Simulation summary

Ti(CH₃)Cl₃/purge/Al(CH₃)₃/purge/H₂/purge thermal ALD cycle for TiAl on γ-TiAl(110) (Al-terminated), doses: 10 Pa for 2 s then 100 Pa for 10 s then 100 Pa for 10 s, with 5 s purges
functional: a mean-field microkinetic model on r2SCAN+rVV10//rev-vdW-DF2 (worse than guessing on published processes)
remark: this model missed its lab check; growth from the precursor alone may be false; the model has no sink for the precursor's carbon, so any that stays limits growth; saturation is unsure, as dense layers rebuild the surface; the slab's lower magnetic state isn't used; no growth of TiAl, with solid TiC favoured; that may be false, as this functional puts deposition too far uphill; not yet steady
net areal density of Al atoms added per cycle at 100 °C: -0.017 atoms/nm²
net areal density of Ti atoms added per cycle at 100 °C: 0.0083 atoms/nm²

thermal ALD of IrAl on Al/Ir-terminated IrAl(110) from Ir(Me-amd)(CO)2, then Al(N(CH3)2)3, then H2, doses: 10 Pa for 2 s then 100 Pa for 10 s then 100 Pa for 10 s, with 5 s purges, Me-amd: N,N'-dimethylacetamidinate
functional: a mean-field microkinetic model on RPBE//rev-vdW-DF2 (worse than guessing on published processes)
remark: this model missed its lab check; growth from the precursor alone may be false; the precursor already loosens a ligand as it lands; the model has no sink for the precursor's carbon, so any that stays limits growth; unlimited, CVD-like growth from an endless supply of gas, off the film's composition, with solid C favoured
net areal density of Al atoms added per cycle at 200 °C: 0.00 atoms/nm²
net areal density of Ir atoms added per cycle at 200 °C: 3.9 atoms/nm²
net areal density of Al atoms added per cycle at 300 °C: 0.00 atoms/nm²
net areal density of Ir atoms added per cycle at 300 °C: 63 atoms/nm²
net areal density of Al atoms added per cycle at 400 °C: 0.018 atoms/nm²
net areal density of Ir atoms added per cycle at 400 °C: 430 atoms/nm²

thermal ALD of Al3Ta on Al-terminated Al3Ta(110) from Ta(CH3O)5, then Al(N(CH3)2)3, then H2, doses: 10 Pa for 2 s then 100 Pa for 10 s then 100 Pa for 10 s, with 5 s purges
functional: a mean-field microkinetic model on RPBE//rev-vdW-DF2 (worse than guessing on published processes)
remark: this model missed its lab check; the model has no sink for the precursor's carbon, so any that stays limits growth; saturation is unsure, as dense layers rebuild the surface; no growth of Al3Ta, with solid Al2O3 favoured; that may be false, as this functional puts deposition too far uphill; the co-reactant alone keeps depositing its own metal; not yet steady
net areal density of Al atoms added per cycle at 300 °C: 0.014 atoms/nm²
net areal density of Ta atoms added per cycle at 300 °C: 0.00 atoms/nm²
net areal density of Al atoms added per cycle at 400 °C: 0.69 atoms/nm²
net areal density of Ta atoms added per cycle at 400 °C: 0.00 atoms/nm²

CpCo(CO)2/purge/Al(CH₃)₃/purge sequence for thermal CoAl ALD on the Al/Co-terminated CoAl(110) substrate, doses: 10 Pa for 2 s then 100 Pa for 10 s, with 5 s purges
functional: a mean-field microkinetic model on optB88-vdW//rev-vdW-DF2 (worse than guessing on published processes)
remark: this model missed its lab check; the model has no sink for the precursor's carbon, so any that stays limits growth; no growth of CoAl, with solid C favoured; that may be false, as this functional puts deposition too far uphill
net areal density of Al atoms added per cycle at 100 °C: 0.00 atoms/nm²
net areal density of Co atoms added per cycle at 100 °C: 0.00 atoms/nm²
net areal density of Al atoms added per cycle at 200 °C: 0.00 atoms/nm²
net areal density of Co atoms added per cycle at 200 °C: 0.00 atoms/nm²
net areal density of Al atoms added per cycle at 300 °C: 0.00 atoms/nm²
net areal density of Co atoms added per cycle at 300 °C: 0.00 atoms/nm²

RhAl growth by thermal ALD (Rh(CH₂CHCH₂)₃ → Al(CH₃CH(CH₂)CH₃)3) on RhAl(110) with Al/Rh termination, doses: 10 Pa for 2 s then 100 Pa for 10 s, with 5 s purges
functional: a mean-field microkinetic model on optB88-vdW//rev-vdW-DF2 (worse than guessing on published processes)
remark: this model missed its lab check; the model has no sink for the precursor's carbon, so any that stays limits growth; the cycles deposit an excess of the co-reactant's metal, with solid C favoured; the co-reactant alone keeps depositing its own metal
net areal density of Al atoms added per cycle at 300 °C: 46 atoms/nm²
net areal density of Rh atoms added per cycle at 300 °C: 0.00 atoms/nm²
net areal density of Al atoms added per cycle at 400 °C: 810 atoms/nm²
net areal density of Rh atoms added per cycle at 400 °C: 0.0074 atoms/nm²

thermal ALD of Al3Sc on Al/Sc-terminated Al3Sc(111) from ScCp3, then AlI3, then H2, doses: 10 Pa for 2 s then 100 Pa for 10 s then 100 Pa for 10 s, with 5 s purges
functional: a mean-field microkinetic model on r2SCAN+rVV10//rev-vdW-DF2 (worse than guessing on published processes)
remark: this model missed its lab check; the precursor already loosens a ligand as it lands; the model has no sink for the precursor's carbon, so any that stays limits growth; no growth of Al3Sc, with solid C favoured; that may be false, as this functional puts deposition too far uphill; not yet steady
net areal density of Al atoms added per cycle at 300 °C: -0.026 atoms/nm²
net areal density of Sc atoms added per cycle at 300 °C: -0.0087 atoms/nm²

thermal ALD of Al3Ti on Al-terminated Al3Ti(110) from Ti(N(CH3)2)4, then Al(N(CH3)2)3, then H2, doses: 10 Pa for 2 s then 100 Pa for 10 s then 100 Pa for 10 s, with 5 s purges
functional: a mean-field microkinetic model on optB88-vdW//rev-vdW-DF2 (worse than guessing on published processes)
remark: this model missed its lab check; the model has no sink for the precursor's carbon, so any that stays limits growth; saturation is unsure, as dense layers rebuild the surface; no growth of Al3Ti, with solid TiC favoured; that may be false, as this functional puts deposition too far uphill; not yet steady
net areal density of Al atoms added per cycle at 200 °C: 0.019 atoms/nm²
net areal density of Ti atoms added per cycle at 200 °C: 0.0051 atoms/nm²

thermal NiAl ALD (substrate: Al/Ni-terminated NiAl(110), pulse sequence: Ni(PF₃)₄, Al(N(CH₃)₂)3, H₂), doses: 10 Pa for 2 s then 100 Pa for 10 s then 100 Pa for 10 s, with 5 s purges
functional: a mean-field microkinetic model on RPBE//rev-vdW-DF2 (worse than guessing on published processes)
remark: this model missed its lab check; no growth of NiAl, with solid C favoured; that may be false, as this functional puts deposition too far uphill
net areal density of Al atoms added per cycle at 300 °C: 0.00 atoms/nm²
net areal density of Ni atoms added per cycle at 300 °C: 0.00 atoms/nm²

AB-type thermal ALD process for RuAl (A = RuF₅, B = AlH₃(N(CH₃)₃)) on RuAl(100) with Al termination, doses: 10 Pa for 2 s then 100 Pa for 10 s, with 5 s purges
functional: a mean-field microkinetic model on r2SCAN+rVV10//rev-vdW-DF2 (worse than guessing on published processes)
remark: this model missed its lab check; some by-products' volatility is assumed; saturation is unsure, as dense layers rebuild the surface; no growth of RuAl, with solid AlF3 favoured; that may be false, as this functional puts deposition too far uphill; not yet steady
net areal density of Al atoms added per cycle at 100 °C: 0.00 atoms/nm²
net areal density of Ru atoms added per cycle at 100 °C: 0.00 atoms/nm²

thermal ALD of CuAl2 on Al-terminated θ-CuAl2(001) from Cu(P(CH3)3)(acac), then AlH(CH3)2, doses: 10 Pa for 2 s then 100 Pa for 10 s, with 5 s purges, acac: acetylacetonate
functional: a mean-field microkinetic model on rev-vdW-DF2 (worse than guessing on published processes)
remark: this model missed its lab check; the precursor already loosens a ligand as it lands; the model has no sink for the precursor's carbon, so any that stays limits growth; saturation is unsure, as dense layers rebuild the surface; the cycles deposit an excess of the co-reactant's metal, with solid Al2O3 favoured; the co-reactant alone keeps depositing its own metal
net areal density of Al atoms added per cycle at 200 °C: 4300 atoms/nm²
net areal density of Cu atoms added per cycle at 200 °C: 0.030 atoms/nm²
net areal density of Al atoms added per cycle at 300 °C: 72000 atoms/nm²
net areal density of Cu atoms added per cycle at 300 °C: 0.00 atoms/nm²
net areal density of Al atoms added per cycle at 400 °C: 520000 atoms/nm²
net areal density of Cu atoms added per cycle at 400 °C: 0.089 atoms/nm²